Simulation summary

Crystal	Case	Method	Remark	Result
V_Ga–2H near the a-Al$_{2}$O$_{3}$/a-InGa$_{3}$Zn$_{2}$O$_{8}$ interface	at a depth of 2.2 Å in amorphous InGa$_{3}$Zn$_{2}$O$_{8}$ from interface 1	HISS	one site in one model; not checked against measurements	binding energy (positive if bound) relative to 2 free H atoms (Fermi level at the VBM of amorphous InGa3Zn2O8) 10.85 eV
an O vacancy with added 2 H near the interface of amorphous Al2O3 on amorphous InGaZn4O7	5.2 Å into the amorphous Al2O3 from interface 1	HSE06 hybrid DFT	one site in one model; not checked against measurements	binding energy (positive if bound) relative to 2 free H atoms (charge 0 before and after) 5.44 eV
an O vacancy with added 2 H near the interface of amorphous SiO2 on amorphous InGaZnO4	5.6 Å into the amorphous SiO2 from interface 1	HISS	one site in one model; the passivant doesn't stay bonded at the defect; includes a wider rearrangement of the stack; an unsure charge correction; not checked against measurements	binding energy (positive if bound) relative to 2 free H atoms (Fermi level at the VBM of amorphous InGaZnO4) 11.90 eV; binding energy (positive if bound) relative to 2 free H atoms (Fermi level at mid-gap of amorphous InGaZnO4) 8.35 eV